Calculated properties

Formula & Symmetry & System & Functional & Result \\
\hline
NbTa$_2$N$_3$ & P-6, #174 & (0001) in-plane biaxial strain of -1.5% & DFT-PBEsol & density of states within about 0.2 eV of the Fermi level 0.106 states/eV per atom; energy relative to the unstrained cell 10.84 meV/atom; mean in-plane stress, positive in tension -10.41 GPa \\
Co$_2$CdMgTe$_4$ & I-4m2, #119 & - & MACE-MPA-0 (machine-learned potential) & volume 23.6 Å³ per atom \\
AuAg$_7$Ca$_2$P$_4$ & Pm, #6 & (001) in-plane biaxial strain of +2.4% & mBEEF & computed band gap 0.00 eV \\
Cu$_2$Ru & Cmcm, #63 & - & MACE-MPA-0 (machine-learned potential) & formation energy 0.25 eV per atom \\
Ga$_3$Rh$_2$Fe & P4/mmm, #123 & - & RPA@r²SCAN & formation energy -0.53 eV per atom \\
C5H7I2N5 & Pnma & - & rVV10 & formation energy -0.21 eV per atom \\
Sc$_4$BSb$_2$ & I4/mmm, #139 & - & DFT-PBEsol & lowest optical phonon at the zone centre (negative if imaginary) 90.16 cm⁻¹ \\
Ag2Rh5 & I4/mmm & - & DFT-HSE06 & volume 14.6 Å³ per atom \\